one S atom on suspended graphene with a hexavacancy whose 6 rim carbons are each passivated by one F by HSE06-D3(BJ) on r²SCAN+rVV10 geometries (remark: barely checked against measurements) -> E_ads at the preferred site (vs. isolated atom, > 0 if bound) 1.21 eV, deepest-site energy referenced to an adatom on the defect-free sheet -0.68 eV
nickel monosilicide (#62), complex of off-centre C_Ni with one H interstitial, MnP-type structure, 96-site supercell, separation 1.08 Å, 3 shared host neighbours, C with 3 Si and 1 Ni neighbours, H with 6 Si neighbours by RPBE on rescaled r²SCAN geometries (remark: not checked against measurements; may include binding to the vacancy beside C; the interaction reaches far, so further shells and periodic images may matter) -> binding energy of the complex (positive if association is favoured) 0.988 eV